First-principles data

Formula & Space group & System & Theory & Remark & Result \\
\hline
disilicon dinitride oxide & Cmc2₁ & Cl substitutional on O & G₀W₀@r2SCAN + r2SCAN relaxation energies & the carriers may be the host's own; the host's gap may be too narrow; the carriers probably lie mostly on the host's atoms; not converged with the cell's size; not checked against measurements & (+1/-1) defect level above the top of the valence band 4.67 eV \\
low quartz (silicon dioxide) & - & defect pair of a N substitutional on O and a P substitutional on Si, charge +1, spin 1/2, about C1 symmetry, nucleus: O with 1 P at 1.53 Å and 1 Si at 1.67 Å, 2.52 Å from the atom with the most spin & DD-PBE0 on HSE06 geometries & - & ¹⁷O isotropic hyperfine coupling constant -17.5 MHz; anisotropic ¹⁷O hyperfine coupling constant b (A∥ = a + 2b) -6.55 MHz; ¹⁷O quadrupole coupling constant -7.44 MHz; Voronoi atomic spin population ρ 0.033 electrons \\
amorphous InGaZnO₄ with a low mass density of 5.24 g cm⁻³ & - & In atom (neighbours O at 2.02, 2.11, 2.14, 2.24 and 2.26 Å; nearest metal Zn at 3.11 Å; 3.12 Å from the defect) at an O vacancy holding two H (charge +1; as two H on metals; the missing O was bonded to 2 Ga and 2 Zn; nearest metals Ga at 1.8 Å, Zn at 2.1 Å, Ga at 2.7 Å, Zn at 3.0 Å and Zn at 3.6 Å) & r²SCAN & a learned potential made the glass; the structure isn't a minimum in HSE06; this form is never the stable one in HSE06 & s contribution to the local spin moment in the PAW sphere -0.001 electrons; np↑ − np↓ within the atomic PAW sphere -0.002 electrons; d-orbital spin population in the atom's PAW sphere 0.000 electrons \\
clean GaP(110) & - & reaction Bi (adatom) + P (top layer) → Bi (top layer) + P (adatom) (an adatom's exchange into the top layer), 1.25 nm² cell & transition-state theory on HSE06-D3(BJ)//r2SCAN+rVV10 & not checked against measurements; a lower path may exist & log10 k (k in s⁻¹) at 400 °C -2.4; log10 k (k in s⁻¹) at 550 °C 0.4; log10 k (k in s⁻¹) at 700 °C 2.2 \\
the gas-phase dissociative ionization e⁻ + SiHBrI → SiHI + Br⁺ + 2 e⁻ & - & - & r2SCAN-D4//ωB97X-D3(BJ) & not checked against measurements & 0 K thermochemical threshold energy 14.78 eV \\
an isolated pair of neutral Co and Ge atoms & - & lowest electronic state found, relative to the separate atoms & scalar-relativistic ωB97M-V & not checked against measurements & interatomic potential at 1.2 Å 35.65 eV; interatomic potential at 1.3 Å 21.57 eV; interatomic potential at 1.4 Å 12.89 eV; interatomic potential at 1.5 Å 7.264 eV; interatomic potential at 1.6 Å 3.563 eV; interatomic potential at 1.8 Å -0.149 eV \\
3R-like WSi₂N₄ homobilayer with the stacking sequence AbBcBbA BcCaCcB & - & stacking listed bottom to top, anions in uppercase & r2SCAN+rVV10 & not checked against measurements & vacuum-aligned VBM at Γ (upper-side vacuum) -5.074 eV; share of the VBM partial charge density in layer 1 from the bottom 92 %; share of the VBM partial charge density in layer 2 from the bottom 8 %; conduction band minimum at K relative to the top vacuum level -2.959 eV; fraction of the CBM probability density in layer 1 from the bottom 0.00 %; fraction of the CBM probability density in layer 2 from the bottom 100 % \\
gaseous GeF2 & - & - & PBE0-D3(BJ) & - & d(Ge-F), centre to ligand 1.742 Å; intrinsic atomic orbital charge on the central Ge 1.09 e; Bader partial charge on the Ge centre 1.46 e \\
the gas-phase ion-pair formation e⁻ + WCl6 → WCl5⁺ + Cl⁻ + e⁻ & - & - & CCSD(T)//ωB97X-D3(BJ) & not checked against measurements; some of this molecule's thresholds have a large triples correction & 0 K thermochemical threshold energy 7.16 eV \\
β-Si₃N₄ (0001) facet functionalized with NH₂ at 6.0/nm² and NH at 6.0/nm² & - & C atom (in C8H8O2Ru; bonded to 2 H and 2 C; one of 2 alike) of the adsorbed product of the step Ru(chd)(CO)3 → Ru(chd)(CO)2* + CO (chd = 1,3-cyclohexadiene), adsorbate coverage of 0.67 per nm² & r2SCAN ΔSCF on r2SCAN+rVV10 geometries & its lab check passed, but had no case like this; the product may have lower forms & C 1s BE (vs. E_vac of the adsorbate-free surface, one-point calibration to experiment) 288.71 eV \\
reaction Ru(dmbd)(CO)3* → Ru(CO)3* + dmbd* on Ru(0001) precovered with 1.3 dmbd per nm² & - & 1.59 nm² cell, dmbd: 2,3-dimethylbutadiene & harmonic transition-state theory on RPBE//rev-vdW-DF2 & a ligand is bound by another atom than usual; a lower path may have been missed; only an estimate, as no saddle converged; may be too fast, as any rise to the separated fragments isn't counted & log₁₀ of the forward rate constant kf (s⁻¹) at 200 °C 9.0; log₁₀ of the forward rate constant kf (s⁻¹) at 300 °C 10.0; log₁₀ of the forward rate constant kf (s⁻¹) at 400 °C 10.8 \\
amorphous Al₂O₃ with 7.2 OH/nm² & - & full inhibitor layer of (3-aminopropyl)triethoxysilane (bound by APTES + OH* → SiC9H22NO3* + H2O), surface cell area 1.11 nm², 2.7 molecules nm⁻² & rev-vdW-DF2//r2SCAN+rVV10 & r2SCAN+rVV10 missed its lab check on layers' densities and losses; another form of the layer is likelier; one patch of a glass that a learned potential made; some protons have moved; the full layer is unfavourable at 200 °C and 100 Pa; the slab has a lower form & mean reaction energy, ΔE_rxn, per molecule -0.42 eV; reaction energy for returning the most weakly bound molecule to the layer -0.15 eV \\
AlPt & P2₁3 & free-standing (100) slab, 1.22 nm thick,, 10-atomic-layer slab, Al/Pt termination on both sides, each cleaved 0.92 Å above the next Al/Pt layer, in-plane current along the less conductive <100> direction at 300 K & PBEsol + non-self-consistent spin-orbit coupling on rescaled r2SCAN geometries & not checked against measurements & G_ball/W (ΔEF = -0.2 eV) 4.24 G₀/nm; G_ball/W (ΔEF = -0.1 eV) 4.34 G₀/nm; G_ball/W (ΔEF = +0.1 eV) 5.00 G₀/nm; G_ball/W (ΔEF = +0.2 eV) 5.02 G₀/nm \\
loss of one F atom from adsorbed SiH₂F to the Ni/Si-terminated NiSi(111) surface, leaving SiH₂* and F* & - & - & harmonic transition-state theory on RPBE//rev-vdW-DF2 & - & log₁₀ of the forward rate constant kf (s⁻¹) at 200 °C 5.0; log₁₀ of the forward rate constant kf (s⁻¹) at 300 °C 6.3; log₁₀ of the forward rate constant kf (s⁻¹) at 400 °C 7.2; log10 of the backward rate constant in site⁻¹ s⁻¹ at 300 °C and unit coverages 2.8 \\
unsupported w-AlN(0001) film (P6_3mc, 5 cation layers) & - & bare, faces named by its polarization as cut & r2SCAN+rVV10 & not checked against measurements; the film left that phase as it relaxed, and what it became depends on the search & mean M–(μ_3-N) bond distance on the face with positive bound charge 1.79 Å; mean Bader charge qB of μ_3-N at the surface on the positive side of the polarization -2.40 e \\
bare W(110) & - & tricarbonyl(cycloheptatriene)molybdenum adsorbed on a full inhibitor layer of (dimethylamino)trimethylsilane (bound by SiMe3(NMe2) → SiC5H14N* + ½ H2; 2.0 per nm²), 1.48 nm² cell & transition-state theory on optB88-vdW//r2SCAN+rVV10 & not checked against measurements; with estimated vibrations & kB T² d ln k_des/dT for molecular desorption at 250 °C 0.69 eV; decadic logarithm of the molecular desorption rate constant in s⁻¹ at 150 °C 9.7; decadic logarithm of the molecular desorption rate constant in s⁻¹ at 250 °C 11.3; decadic logarithm of the molecular desorption rate constant in s⁻¹ at 350 °C 12.4 \\